SevenNet-0 (machine-learned potential) gives TlBiO4 (thallium bismuth oxide) (space group Cmmm) (remark: doubtful: the cells may differ in a second way, such as a distortion that only some of them made, so their differences needn't come from the stated change) a V/N of 15 Å³ per atom.
PET-OMat-S (machine-learned potential) predicts that Mg6Ga2N (magnesium gallium nitride) (space group Fm-3m) has a highest zone-center phonon frequency of the computed cell of 464.2 1/cm.